Simulation summary

* Cd$_{3}$S$_{3}$SeZn [No. 160]: DFT (PBEsol) stiffness matrix element C13 44.03 GPa, stiffness matrix element C33 101.6 GPa, stiffness matrix element C44 17.31 GPa, Poisson's ratio (Voigt–Reuss–Hill average) 0.356, longitudinal wave velocity of the polycrystalline aggregate 4.222 km s⁻¹, transverse wave speed c$_{T}$ in a polycrystalline solid 1.997 km s⁻¹
* Al$_{5}$GaP$_{6}$ [No. 115], external pressure of 3 GPa: r2SCAN-L volume per atom 20 Å^3/atom
* AgAsO$_{3}$ [No. 12]: r2SCAN50 calculated energy gap 5.2 eV
* Si$_{3}$Sn [No. 59]: DFT-LDA lowest zone-centre optic mode frequency (negative when imaginary) 69.04 cm⁻¹